Formula & Space group & System & Method & Result \\
\hline
ordered Mg0.2Cd0.8S0.6Se0.4 & No. 160 & - & PBEsol & lowest zone-center optical phonon frequency (negative if imaginary) 26.12 1/cm \\
CsCNSe (010) & No. 62 & 15.9 Å thin film & r2SCAN & E_vac − E_CBM 1.06 eV \\
MgZn4Cd3S2Se2Te4 & P1 & - & MACE-MPA-0+D3(BJ) (machine-learned potential) & V/N 27.2 Å^3/atom \\
4H-NbSe2 & P-6m2 & - & r2SCAN & N(E) within ~0.4 eV of EF 0.722 states/eV per atom \\